{"compound": "Ni4La2P3", "space_group": "I-4m2", "method": "r²SCAN", "per-atom electron population of the occupied La(5d) states": 2.4, "La 5d-band center vs. EF (occupied states) [eV]": -3.25, "per-atom electron population of the occupied La(4f) states": 0.2, "La 4f-band center vs. EF (occupied states) [eV]": -2.13, "per-atom electron population of the occupied Ni(3d) states": 8.9, "Ni 3d-band center vs. EF (occupied states) [eV]": -1.99}
{"compound": "AlOsCoTi", "space_group": "F-43m", "method": "r2SCAN shifted to the HSE06 gap", "long-wavelength index of refraction": 5.26, "high-frequency relative permittivity": 27.6, "real part of the complex refractive index at 589 nm": 5.95, "lowest photon energy with direct absorption coefficient α_dir ≥ 1 μm⁻¹ [eV]": 1.04, "calculated onset–gap separation (E_onset − E_gap) [eV]": 0.01, "lowest photon energy with direct absorption coefficient α_dir ≥ 10 μm⁻¹ [eV]": 1.17}
{"compound": "V3MoMn2", "space_group": "P4/mmm", "method": "r²SCAN", "elastic tensor component C11 [GPa]": 268, "elastic tensor component C12 [GPa]": 43.3, "elastic tensor component C13 [GPa]": 51.4, "elastic tensor component C33 [GPa]": 297, "elastic tensor component C44 [GPa]": 89.9, "elastic tensor component C66 [GPa]": 87.8}
{"compound": "LaPt2Zn9", "space_group": "I41/amd", "method": "r²SCAN", "electric field gradient Vzz at La [×10²¹ V/m²]": -0.80, "EFG asymmetry parameter η at the La site": 0.00, "La quadrupolar coupling constant CQ (absolute value) [MHz]": 3.99, "highest NQR transition frequency for La [MHz]": 0.855}